RPBE//rev-vdW-DF2 run on step in which adsorbed MoF2 and adsorbed H react to give adsorbed MoF and adsorbed HF on Mo(111) (remark: this method puts whole depositions too far uphill) finished: ΔE of reaction with adsorbates at infinite separation = 1.56 eV
HSE06-D3(BJ)//r²SCAN+rVV10 run on amorphous SiO2 with 4.1 OH per nm², reaction [C4H12NSi]* + Mo(PhEt)2 → [C4H12NSi]Mo(PhEt)* + PhEt (Mo(PhEt)2 = bis(ethylbenzene)molybdenum) at a full inhibitor layer of bis(dimethylamino)dimethylsilane (bound by SiMe2(NMe2)2 + H* → SiC4H12N* + C2H7N; 2.1 per nm²), 1.45 nm² cell (remark: not checked against measurements; one patch of a glass that a learned potential made; the slab has a lower form) finished: ΔE_rxn (separated reactants → separated products) = 1.75 eV
rev-vdW-DF2 run on the reaction cyclo[C(CHCH)CHCHCHCH]* → cyclo[C(CHC)CHCHCHCH]* + H* on Ru(10-11) (remark: not checked against measurements) finished: ΔE of reaction with adsorbates at infinite separation = -0.42 eV
optB88-vdW//rev-vdW-DF2 run on the reaction Mo(NH2)F6* → Mo(HF)(NH)F5* on Mo/N-terminated β-Mo2N(001) (remark: this method puts whole depositions too far uphill; a bond is so stretched that an adsorbate may be little more than its pieces) finished: ΔE of reaction with adsorbates at infinite separation = 0.70 eV